Computed values

When monoclinic Ge4N4OS (Cm) is calculated with PBE+D3, the effective mass of electrons is 0.30 m0. When rhombohedral MgAl2SnO6 (R32) is calculated with PBEsol, the effective mass of electrons is 0.31 m0. When orthorhombic KYZr2O6 (Amm2) is calculated with r2SCAN, the effective mass of electrons is 1.14 m0. We ran PBE on monoclinic HfTiO4 (C2/m) (uniaxial strain ε = +3% along [010]) and found that its effective mass of electrons is 0.85 m0. When orthorhombic YSc3AlInN6 (Pmm2) (uniaxial strain ε = -1.6% along [100]) is calculated with PBEsol, the effective mass of electrons is 0.35 m0. We ran GFN1-xTB (tight binding) on tetragonal GeSi4C5 (I-4) (uniaxially strained by -3% along [110], zero transverse strain) and found that its effective mass of electrons is 0.41 m0. We ran PBE on a 2D sheet of SnBiInTe4 (biaxial in-plane strain ε = +0.75%) and found that its effective mass of electrons is 0.27 m0. When monoclinic Mo4Te7S (Cm) is calculated with rev-vdW-DF2, the effective mass of electrons is 0.61 m0. We ran LDA on orthorhombic TaSbO5 (Amm2) and found that its effective mass of electrons is 0.47 m0. When tetragonal HgBi2TiO6 (P4mm) is calculated with LDA, the effective mass of electrons is 0.59 m0. When rhombohedral CdZnSi2O6 (R3) is calculated with r2SCAN, the effective mass of electrons is 0.34 m0. We ran PBE on orthorhombic BiNbO4 (Cmmm) and found that its effective mass of electrons is 0.57 m0. When hexagonal Zn2InScO5 (P63/mmc) is calculated with PBEsol, the effective mass of electrons is 0.24 m0. When trigonal Cd4SeTe3 (P3m1) is calculated with PW91, the effective mass of electrons is 0.05 m0. When Al5PAs2Sb2 (R3m) (on the lattice of Ga5PAs2Sb2) is calculated with PBEsol, the effective mass of electrons is 0.34 m0. When monoclinic Zn2SiGeN4 (Pc) is calculated with PBEsol, the effective mass of electrons is 0.26 m0. When orthorhombic In4GaP5 (Imm2) is calculated with PBEsol, the effective mass of electrons is 0.06 m0. When InNO4 (P3221) (-3% uniaxial strain along [11-20]) is calculated with PBE, the effective mass of electrons is 0.32 m0. We ran PBEsol on monoclinic MgPb3ZnTe5 (Cm) and found that its effective mass of electrons is 0.26 m0. We ran LAK on monoclinic ZnV2O6 (C2) (remark: doubtful) and found that its effective mass of electrons is 3.64 m0. We ran r2SCAN+D4 on K4Br3Cl (Im-3m) and found that its effective mass of electrons is 0.36 m0. We ran r2SCAN+D3(BJ) on CsAgF2 (R-3m) and found that its effective mass of electrons is 0.48 m0. When rhombohedral K6NbVSe8 (R3) is calculated with PBEsol, the effective mass of electrons is 1.22 m0. We ran PBEsol on orthorhombic HfGe2SiO8 (Cmmm) (uniaxial strain ε = +2.4% along [010]) and found that its effective mass of electrons is 0.32 m0. When a 2D sheet of WSSe (uniaxial Δa/a0 = +4% at fixed transverse dimensions, with a the shortest lattice vector) is calculated with GFN1-xTB (tight binding), the effective mass of electrons is 0.40 m0. When tetragonal Si2C3 (I-4m2) is calculated with PBEsol, the effective mass of electrons is 0.36 m0. When trigonal ZrSiC2 (P3m1) is calculated with LDA (remark: doubtful), the effective mass of electrons is 0.73 m0. When tetragonal Sr2TiHfO6 (P4mm) is calculated with LDA, the effective mass of electrons is 0.60 m0. When orthorhombic Cs2Sn2Cl3Br3 (Pmm2) (under biaxial strain of +1.2% in the (001) plane) is calculated with MS2, the effective mass of electrons is 0.24 m0. When ZnAl2O4 spinel (Fd-3m) (+3% biaxial strain in the (001) plane, other dimensions held) is calculated with revPBE, the effective mass of electrons is 0.32 m0. We ran rev-vdW-DF2 on MnHfO2Br2 (Cmm2) (remark: doubtful) and found that its effective mass of electrons is 3.63 m0. When rhombohedral AlIn2GaO6 (R3) is calculated with PBE, the effective mass of electrons is 0.22 m0.